Simulation summary

transition-state theory on optB88-vdW//r2SCAN+rVV10 run on methylated amorphous SiO₂ with 2.8 Si-CH₃/nm² and 1.4 OH/nm² (model of SiOCH), benzoic acid adsorbed, A = 1.45 nm² per cell (remark: not checked against measurements; one patch of a glass that a learned potential made; the slab may have a lower form) finished: Arrhenius Ea for molecular desorption at 250 °C = 0.95 eV, log10 of the rate coefficient for molecular desorption in s⁻¹ at 150 °C = 6.7, log10 of the rate coefficient for molecular desorption in s⁻¹ at 250 °C = 8.9, log10 of the rate coefficient for molecular desorption in s⁻¹ at 350 °C = 10.3, log10 of the rate coefficient for molecular desorption in s⁻¹ at 450 °C = 11.4
transition-state theory on optB88-vdW//r2SCAN+rVV10 run on clean (0001) surface of ruthenium, tetrakis(dimethylamido)hafnium adsorbed on a full inhibitor layer of benzenethiol (bound by PhSH → C6H5* + S* + ½ H2; 1.9 per nm²), less one molecule per cell,, A = 1.57 nm² per cell (remark: not checked against measurements; with estimated vibrations) finished: Arrhenius Ea for molecular desorption at 250 °C = 1.60 eV, log10 of the rate coefficient for molecular desorption in s⁻¹ at 150 °C = 4.5, log10 of the rate coefficient for molecular desorption in s⁻¹ at 250 °C = 8.2, log10 of the rate coefficient for molecular desorption in s⁻¹ at 350 °C = 10.7
transition-state theory on ωB97M-V//r2SCAN+rVV10 run on amorphous HfO₂ with 6.7×10¹⁴ OH/cm², 3-hexyne adsorbed, A = 1.19 nm² per cell (remark: not checked against measurements; one patch of a glass that a learned potential made) finished: Arrhenius Ea for molecular desorption at 250 °C = 0.93 eV, log10 of the rate coefficient for molecular desorption in s⁻¹ at 150 °C = 5.9, log10 of the rate coefficient for molecular desorption in s⁻¹ at 250 °C = 8.0, log10 of the rate coefficient for molecular desorption in s⁻¹ at 350 °C = 9.4, log10 of the rate coefficient for molecular desorption in s⁻¹ at 450 °C = 10.4
transition-state theory on ωB97M-V//r2SCAN+rVV10 run on non-crystalline Si₃N₄ with 4.3 surface NH₂ and 4.3 surface NH per square nanometer, isopropanol adsorbed, A = 1.16 nm² per cell (remark: not checked against measurements; one patch of a glass that a learned potential made; the slab has a lower form) finished: Arrhenius Ea for molecular desorption at 250 °C = 0.78 eV, log10 of the rate coefficient for molecular desorption in s⁻¹ at 150 °C = 7.5, log10 of the rate coefficient for molecular desorption in s⁻¹ at 250 °C = 9.3, log10 of the rate coefficient for molecular desorption in s⁻¹ at 350 °C = 10.5, log10 of the rate coefficient for molecular desorption in s⁻¹ at 450 °C = 11.4
transition-state theory on optB88-vdW//r2SCAN+rVV10 run on clean (110) surface of tungsten, bis(cyclopentadienyl)dimethylhafnium adsorbed on a full inhibitor layer of 3-hexyne (bound by hexyne → C6H9* + ½ H2; 3.4 per nm²), A = 1.48 nm² per cell (remark: not checked against measurements; with estimated vibrations) finished: Arrhenius Ea for molecular desorption at 250 °C = 0.64 eV, log10 of the rate coefficient for molecular desorption in s⁻¹ at 150 °C = 10.1, log10 of the rate coefficient for molecular desorption in s⁻¹ at 250 °C = 11.6, log10 of the rate coefficient for molecular desorption in s⁻¹ at 350 °C = 12.6
transition-state theory on HSE06-D3(BJ)//r2SCAN+rVV10 run on amorphous Al2O3 with 7.2 OH per nm², MoCl5 adsorbed on a full inhibitor layer of CF3C2H4SH (bound by CF3C2H4SH + OH* → C3H4SF3* + H2O; 2.7 per nm²), 1.11 nm² cell (remark: not checked against measurements; one patch of a glass that a learned potential made; the slab has a lower form; with estimated vibrations) finished: Arrhenius Ea for molecular desorption at 400 °C = 1.85 eV, log10 of the rate coefficient for molecular desorption in s⁻¹ at 250 °C = 1.6, log10 of the rate coefficient for molecular desorption in s⁻¹ at 400 °C = 5.6, log10 of the rate coefficient for molecular desorption in s⁻¹ at 550 °C = 8.1
transition-state theory on optB88-vdW//r2SCAN+rVV10 run on bare TiN(100), bis(cyclopentadienyl)ruthenium adsorbed on a full inhibitor layer of 3-hexyne (bound by hexyne → C6H9* + ½ H2; 2.8 per nm²), less one molecule per cell,, 1.78 nm² cell (remark: not checked against measurements; with estimated vibrations) finished: Arrhenius Ea for molecular desorption at 250 °C = 0.92 eV, log10 of the rate coefficient for molecular desorption in s⁻¹ at 150 °C = 5.3, log10 of the rate coefficient for molecular desorption in s⁻¹ at 250 °C = 7.4, log10 of the rate coefficient for molecular desorption in s⁻¹ at 350 °C = 8.8
transition-state theory on rev-vdW-DF2//r2SCAN+rVV10 run on clean (110) surface of molybdenum, MoOF4 adsorbed on a full inhibitor layer of bis(dimethylamino)dimethylsilane (bound by SiMe2(NMe2)2 → SiC6H17N2* + ½ H2; 2.0 per nm²), less one molecule per cell,, A = 1.54 nm² per cell (remark: not checked against measurements; with estimated vibrations) finished: Arrhenius Ea for molecular desorption at 400 °C = 3.77 eV, log10 of the rate coefficient for molecular desorption in s⁻¹ at 250 °C = -19.2, log10 of the rate coefficient for molecular desorption in s⁻¹ at 400 °C = -11.0, log10 of the rate coefficient for molecular desorption in s⁻¹ at 550 °C = -5.9